Computed values

Within r²SCAN+rVV10, the band of the O-H stretch of OH bonded to Ru and Si (one mode per cell) at the reacting site before the step O-Ru(EtCp)* + N2H4 → O-Ru(NHNH2)* + EtCpH (earlier: Ru(EtCp)(dmpd) binds at O-H and loses dmpd as Hdmpd; dmpd = 2,4-dimethylpentadienyl) on SiO2(101) (α-cristobalite, 4.9 single silanols/nm²) (A_cell = 1.6 nm²) is found to have an average length of the stretching bonds of 0.963 angstrom and an interatomic force constant along the bond axis, from the Cartesian Hessian of 48.8 eV/Å².